DFT results

monoclinic ZrO2, N_O–N_O, charge +1, spin 1/2, on the O site with 3 Zr at a mean 2.09 Å and the O site with 3 Zr at a mean 2.09 Å, about C1 symmetry, nucleus: O with 3 Zr at 2.06 to 2.12 Å, 2.74 Å from the atom with the most spin by r2SCAN on HSE06 geometries (remark: in a test radical the isotropic part was over 25% off the all-electron value) -> isotropic hyperfine interaction with the oxygen-17 nucleus -7.23 MHz, A_dip(¹⁷O) (A∥ = A_iso + 2A_dip) -3.34 MHz
F-terminated bixbyite In2O3(111) (3.4 F nm⁻²), reaction In* + 3 F* + 3 CH3COOH(g) → In vacancy + In(CH3COO)3(g) + 3 HF(g) at a top In atom (originally bonded to 3 O and 3 F), 1.78 nm² surface cell by rev-vdW-DF2//r2SCAN+rVV10 (remark: r2SCAN+rVV10 missed its lab check on which materials etch) -> energy change of the overall reaction per etched atom 4.19 eV